With SevenNet-l3i5 (machine-learned potential), we obtain for tetragonal Ag4MgNi4 (space group I4/mmm) a c44 of 54.35 GPa, an ω_max(Γ) of the simulation cell of 280.3 1/cm, a VRH Poisson's ratio of 0.366, a longitudinal acoustic velocity (polycrystalline average) of 4.377 km s⁻¹, a v_t (polycrystal) of 2.014 km s⁻¹ and a θ_D from elastic constants of 274.0 K.

With PET-OMat-S (machine-learned potential), we obtain for rhombohedral Ag2Pt3 (space group R-3m) a c44 of 32.62 GPa, a VRH Poisson's ratio of 0.353, a longitudinal acoustic velocity (polycrystalline average) of 3.871 km s⁻¹, a v_t (polycrystal) of 1.844 km s⁻¹ and a θ_D from elastic constants of 243.9 K.

With PET-OMat-S (machine-learned potential), we obtain for hexagonal C2GaMn4Zn (space group P-6m2) a c44 of 92.19 GPa, a VRH Poisson's ratio of 0.265, a longitudinal acoustic velocity (polycrystalline average) of 6.171 km s⁻¹, a v_t (polycrystal) of 3.492 km s⁻¹ and a θ_D from elastic constants of 517.4 K.

With MACE-MPA-0 (machine-learned potential), we obtain for Mg2Ni3In (space group P63/mmc) a c44 of 22.64 GPa, a VRH Poisson's ratio of 0.343, a longitudinal acoustic velocity (polycrystalline average) of 4.642 km s⁻¹, a v_t (polycrystal) of 2.267 km s⁻¹ and a θ_D from elastic constants of 305.4 K.

With DFT-PBEsol, we obtain for ScInGaCrO6 (space group R3) a c44 of 85.09 GPa, an ω_max(Γ) of the simulation cell of 643.4 1/cm, a maximum local spin moment of 2.488 μ_B, a formation energy referenced to the R3 phases of ScIn2CrO6 and ScGa2CrO6 of 2.014 meV per atom, a VRH Poisson's ratio of 0.318 and a longitudinal acoustic velocity (polycrystalline average) of 7.284 km s⁻¹.

With SevenNet-0 (machine-learned potential), we obtain for tetragonal AsO4Pd (space group I41md) a c44 of 50.14 GPa, a VRH Poisson's ratio of 0.348, a longitudinal acoustic velocity (polycrystalline average) of 6.023 km s⁻¹, a v_t (polycrystal) of 2.910 km s⁻¹ and a θ_D from elastic constants of 441.1 K.

Calculations on rhombohedral AcNaPo2 (space group R-3m) with PET-MAD-S 1.6 (machine-learned potential) yield a c44 of 10.90 GPa, a VRH Poisson's ratio of 0.265, a longitudinal acoustic velocity (polycrystalline average) of 2.281 km s⁻¹, a v_t (polycrystal) of 1.290 km s⁻¹ and a θ_D from elastic constants of 126.5 K.

With EAM (force field), we obtain for tetragonal CoFe2Pd3 (space group P4/mmm) a c44 of 89.12 GPa, a VRH Poisson's ratio of 0.355, a longitudinal acoustic velocity (polycrystalline average) of 5.024 km s⁻¹, a v_t (polycrystal) of 2.379 km s⁻¹ and a θ_D from elastic constants of 336.4 K.

With EAM (force field), we obtain for Fe2Co5Pt (space group R3m) a c44 of 47.02 GPa and a VRH Poisson's ratio of 0.364.

Calculations on tetragonal MgNOSc (space group P4/mmm) with HISS yield a c44 of 172.9 GPa, a VRH Poisson's ratio of 0.190, a longitudinal acoustic velocity (polycrystalline average) of 10.16 km s⁻¹, a v_t (polycrystal) of 6.285 km s⁻¹ and a θ_D from elastic constants of 944.2 K.

With PET-OMAD-S (machine-learned potential), we obtain for hexagonal CaGa2LaPd4 (space group P-6m2) a c44 of 20.08 GPa, a VRH Poisson's ratio of 0.346, a longitudinal acoustic velocity (polycrystalline average) of 3.704 km s⁻¹, a v_t (polycrystal) of 1.799 km s⁻¹ and a θ_D from elastic constants of 223.6 K.

With PET-OMat-S (machine-learned potential), we obtain for tetragonal AgHf2Zn2 (space group P4/mbm) a c44 of 75.73 GPa, a VRH Poisson's ratio of 0.275, a longitudinal acoustic velocity (polycrystalline average) of 4.122 km s⁻¹, a v_t (polycrystal) of 2.296 km s⁻¹ and a θ_D from elastic constants of 289.4 K.

With MACE-MPA-0 (machine-learned potential), we obtain for hexagonal ordered LaAs0.5Sb0.5 (space group P63/mmc) a c44 of 38.93 GPa, a VRH Poisson's ratio of 0.244, a longitudinal acoustic velocity (polycrystalline average) of 3.934 km s⁻¹, a v_t (polycrystal) of 2.289 km s⁻¹ and a θ_D from elastic constants of 235.8 K.

Calculations on tetragonal BaBiFMg (space group P4/nmm) with PET-MAD-S 1.6 (machine-learned potential) yield a c44 of 24.79 GPa, a VRH Poisson's ratio of 0.256, a longitudinal acoustic velocity (polycrystalline average) of 3.322 km s⁻¹, a v_t (polycrystal) of 1.904 km s⁻¹ and a θ_D from elastic constants of 210.0 K.

With DFT-PBEsol, we obtain for tetragonal Cl3KMn (space group P4/mbm) (remark: not the ground state) a c44 of 16.98 GPa, a maximum local spin moment of 4.441 μ_B, a VRH Poisson's ratio of 0.301, a longitudinal acoustic velocity (polycrystalline average) of 4.596 km s⁻¹, a v_t (polycrystal) of 2.450 km s⁻¹ and a θ_D from elastic constants of 282.8 K. In experiments on Cl3KMn (α, Pnma), the ordered moment is 4.6 μB (for Mn).

Calculations on tetragonal H2Ra2S (space group I4/mmm) with DFT-PBEsol yield a c44 of 11.25 GPa, a VRH Poisson's ratio of 0.312, a longitudinal acoustic velocity (polycrystalline average) of 2.978 km s⁻¹, a v_t (polycrystal) of 1.558 km s⁻¹ and a θ_D from elastic constants of 180.0 K.